{"compound": "amorphous SiO2 on monolayer MoS2", "system": "Mo atom (bonded to 5 S at 2.35 to 2.39 Å; 2.4 Å from the defect's centre; 3.0 Å into the monolayer MoS2 from the other interface) at an S vacancy (charge -1; spin moment 1 μB; 1.5 Å into the monolayer MoS2 from the interface) in a stack", "method": "PBEsol ΔSCF on HSE06+D3(BJ) geometries", "remark": "atoms' shifts narrowly missed their lab check; one small model of the interface; the mean of any spin-split line; includes a wider rearrangement of the stack; atoms move off their sites", "core-level Mo 3d binding-energy shift (relative to the mean line inside the monolayer MoS2 without the defect) [eV]": -0.75}
{"compound": "HfO2 (amorphous) on MoS2 (monolayer)", "system": "Mo atom (bonded to 5 S at 2.38 to 2.40 Å and 1 Cl at 2.47 Å; bonded to the added Cl; 3.1 Å into the monolayer MoS2 from the interface) at Cl on S's site with added H (charge +1; spin moment 1 μB; 0.6 Å into the monolayer MoS2 from the interface) in a stack", "method": "HSE06 ΔSCF on HSE06+D3(BJ) geometries", "remark": "atoms' shifts narrowly missed their lab check; one small model of the interface; the mean of any spin-split line", "core-level Mo 3d binding-energy shift (relative to the same atom without the defect) [eV]": 0.11}